[r²SCAN+rVV10] CaSnSe₂ (R3̄m, no. 166): theoretical minimum direct band gap with spin-orbit coupling = 1.15 eV
[r²SCAN+rVV10] Tl2ZnGeTe4 (I-42m): theoretical minimum direct band gap with spin-orbit coupling = 0.38 eV
[DFT (r2SCAN)] TlZnGaO4 (R3m): theoretical minimum direct band gap with spin-orbit coupling = 0.84 eV
[r²SCAN+rVV10] Sr₆Te₃SeS₂ (C2/m, no. 12): theoretical minimum direct band gap with spin-orbit coupling = 2.51 eV
[r²SCAN+rVV10] Cs₂LiAcBr₆ (P2₁/c, no. 14): theoretical minimum direct band gap with spin-orbit coupling = 5.08 eV
[r²SCAN+rVV10] GaSnO₂Cl (P2₁/m, no. 11): theoretical minimum direct band gap with spin-orbit coupling = 3.29 eV
[r²SCAN+rVV10] CsTlB₂I₈ (R3̄, no. 148): theoretical minimum direct band gap with spin-orbit coupling = 2.93 eV
[r²SCAN+rVV10] CuGaI2Br2 (C2): theoretical minimum direct band gap with spin-orbit coupling = 2.01 eV
[r²SCAN+rVV10] BaAgInTe₃ (P2₁/m, no. 11): theoretical minimum direct band gap with spin-orbit coupling = 0.55 eV
[DFT (r2SCAN)] Tl2AgRhF6 (Fm-3m): theoretical minimum direct band gap with spin-orbit coupling = 1.50 eV
[DFT (r2SCAN)] lanthanum tantalate (P2₁/c, no. 14): theoretical minimum direct band gap with spin-orbit coupling = 3.29 eV
[r²SCAN+rVV10] KPbGaTe₃ (Cmcm, no. 63): theoretical minimum direct band gap with spin-orbit coupling = 0.44 eV
[DFT (r2SCAN)] YBO₂Te (Cmc2₁, no. 36): theoretical minimum direct band gap with spin-orbit coupling = 2.17 eV
[r²SCAN+rVV10] PbMgIn₂Br₆ (R3, no. 146): theoretical minimum direct band gap with spin-orbit coupling = 2.73 eV
[DFT (r2SCAN)] half-Heusler TiPdSn (F-43m): theoretical minimum direct band gap with spin-orbit coupling = 1.27 eV
[r²SCAN+rVV10] Li₂HgSiTe₄ (I4̄2m, no. 121): theoretical minimum direct band gap with spin-orbit coupling = 0.94 eV